## TaAs2(20-1)/CdSiAs2(110) stack
r²SCAN+rVV10 results
remark: this method failed a lab check: work of separation
W_sep: 1.24 J m-2

## ZnTe(110) contacted by TaGe2
r²SCAN with HSE06 band edges results
remark: this method failed a lab check: a barrier's change between two contacts on one III–V crystal; this method failed a lab check: a barrier's change between two nitrides or other such compounds on Si or Ge
Schottky barrier to the conduction band: 1.16 eV
Schottky barrier to the valence band: 0.80 eV

## InN(10-10)/hexagonal GaN(11-20) heterojunction
r²SCAN+rVV10 with HSE06 band edges results
remark: this method missed its lab check
valence band step from the substrate to the film: 0.65 eV
conduction band step from the substrate to the film: -1.86 eV
measured: the interface of GaN with InN: conduction band offset 2 eV (GaN's edge is the higher, film, nonpolar a-plane, from measured valence offset and known gaps, photoemission plus band gaps); the interface of GaN with InN (wurtzite): valence band offset 1.05 eV (InN's edge is the higher, film, after rough correction for strain-induced piezoelectric fields, XPS)

## ZnTe(110)/RbPrSe2(10-14) stack
r²SCAN+rVV10 results
W_sep: 0.40 J m-2
shortest distance across the interface: 2.51 Å
potential step due to the interface dipole: 1.25 eV

## Sn(100)/diamond-type C(001) interface
r²SCAN+rVV10 with HSE06 band edges results
Schottky barrier to the conduction band: 4.37 eV

## AlP(001) contacted by Hf5Ge3
r²SCAN with HSE06 band edges results
remark: this method failed its lab check
Schottky barrier to the conduction band: 0.50 eV
Schottky barrier to the valence band: 1.76 eV

## GaN–TaO1.52N0.65 interface
DFT-r2SCAN results
remark: a learned potential made the glass
density of the insulating layer: 7.720 g/cm^3
optical dielectric constant of the insulator: 5.346

## 6H-SiC(000-1) contacted by YRh5
r²SCAN with HSE06 band edges results
remark: this method failed its lab check
Schottky barrier to the conduction band: 0.78 eV
Schottky barrier to the valence band: 2.13 eV

## Aea2 Si2CN4(100) on Fm-3m Rh(111)
r²SCAN+rVV10 results
remark: an idealized interface; this method failed its lab check
clamped-ion inverse interface capacitance: -3.0 m²/F
clamped-ion equivalent oxide thickness change ΔEOT: -1.0 Å

## BeTe(110)/Ga2AsP(112) [zincblende (110)] stack, fit 2
r²SCAN+rVV10 results
W_sep: 1.51 J m-2
minimum film–substrate interatomic distance: 2.15 Å
interface dipole barrier: -0.15 eV

## F-terminated diamond(110) contacted by Nb3Sn
DFT-r2SCAN results
interface energy per unit area: -2.97 J m-2

## MgS/ZnMgSe (Zn fraction 0.75) heterostructure, (110) orientation, at the in-plane lattice constant of GaAs
HSE06 with spin–orbit coupling results
conduction band step from the first layer to the second layer: -0.515 eV
valence band step from the second layer to the first layer: -1.467 eV
calculated Eg(first layer): 4.532 eV
calculated Eg(second layer): 2.550 eV

## Pm-3m Cu3Au(100) on R-3m PdCoO2(01-12)
r²SCAN+rVV10 results
W_sep: 2.43 J m-2
shortest distance across the interface: 1.91 Å
contact potential difference Φ(film) − Φ(substrate): -0.45 eV

## CoSi2(110) on a rhombohedral LaAlO3(11-20) substrate
r²SCAN+rVV10 with HSE06 band edges results
remark: this method failed a lab check: a barrier's change between two metals on one substrate
Schottky barrier to the conduction band: 1.19 eV
Schottky barrier to the valence band: 4.05 eV

## P63/mmc Sm(0001) on P42/mnm MoO2(100)
r²SCAN+rVV10 results
W_sep: 3.41 J m-2
shortest distance across the interface: 2.18 Å
contact potential difference Φ(film) − Φ(substrate): -2.89 eV

## GaN–Al0.6Be0.4O1.3 interface
dielectric-dependent PBE0 results
remark: a learned potential made the glass
calculated forbidden gap width of the dielectric: 7.650 eV